Calculated properties

amorphous Ga₂O₃ (a-Ga₂O₃), Ga atom (with a share of the trapped electrons; neighbours O at 1.88, 2.01, 2.04 and 2.34 Å; nearest metal Ga at 2.64 Å; 1.67 Å from the defect) at an O vacancy (charge 0; the missing O was bonded to 3 Ga; nearest metals Ga at 1.7 Å, Ga at 1.7 Å, Ga at 2.1 Å, Ga at 3.1 Å and Ga at 3.2 Å) by HSE06 ΔSCF on r2SCAN geometries (remark: not checked against measurements; a learned potential made the glass) => Ga 2p BE shift vs. mean Ga BE of the defect-free film -0.86 eV
amorphous Ga-Zn-O with Ga:Zn = 2:1, Ga atom (with a share of the trapped electrons; neighbours O at 1.89, 1.90 and 1.97 Å; nearest metal Ga at 2.43 Å; 1.75 Å from the defect) at an O vacancy holding one H (charge -1; as H on metal; the missing O was bonded to 3 Ga; nearest metals Ga at 1.2 Å, Ga at 1.8 Å, Ga at 2.8 Å, Ga at 2.9 Å and Zn at 3.5 Å) by HSE06 ΔSCF on r2SCAN geometries (remark: not checked against measurements; a learned potential made the glass; metals trap two of the electrons; without the cell's charged background, about 0.2 eV higher per unit of positive charge) => Ga 2p BE shift vs. mean Ga BE of the defect-free film -0.51 eV
amorphous Ga-Zn-O with Ga:Zn = 1:1, Ga atom (neighbours O at 1.93, 1.94, 1.99 and 2.11 Å; H at 1.55 Å; nearest metal Ga at 2.83 Å; 1.55 Å from the defect) at interstitial H (charge -1; as H on metal; nearest metals Ga at 1.5 Å, Zn at 2.1 Å, Ga at 2.7 Å, Zn at 2.9 Å and Ga at 3.1 Å) by r2SCAN ΔSCF (remark: not checked against measurements; a learned potential made the glass; usually not the lowest form at this charge; without the cell's charged background, about 0.2 eV higher per unit of positive charge) => Ga 2p BE shift vs. mean Ga BE of the defect-free film -0.49 eV
amorphous multicomponent oxide with In, Ga and Zn cations in a mole ratio of 3:1:1, metal with a share of the trapped electrons at an O vacancy holding one H (charge -1; with two electrons trapped on metals) by HSE06 ΔSCF on r2SCAN geometries (remark: not checked against measurements; a learned potential made the glass; without the cell's charged background, about 0.2 eV higher per unit of positive charge; most sites may ionize in a larger cell; some sites aren't minima in HSE06; some sites include a lasting rearrangement of the glass; most sites are probably less stable than at charge +1) => mean Ga 2p core-level binding-energy shift over 14 Ga sites (relative to the Ga mean in the defect-free film) -0.48 eV, ΔE_B(Ga 2p) relative to the Ga average in the defect-free film (minimum of 14 Ga sites) -1.00 eV, E_b(Ga 2p, highest of 14 Ga sites) − E_b(Ga 2p, defect-free film mean) 0.13 eV